Simulation summary

Formula	Space group	System	Theory	Result	observed
Cs3RbCu2P2	Pm	-	MS-PBEl	enthalpy of formation -0.24 eV per atom	-
Rh2O3(II)-type indium sesquioxide	-	uniaxial strain ε = -1.5% along [010]	sX-LDA	computed minimum direct band gap 2.349 eV	unstrained In2O3 (Ia-3): band gap 2.7 eV
RuPt<sub>3</sub>	Cmmm	-	PBEsol	volume 14.6 A^3/atom	-
CaAgO<sub>2</sub>	P4/mmm	-	r²SCAN	enthalpy of formation -1.63 eV per atom	-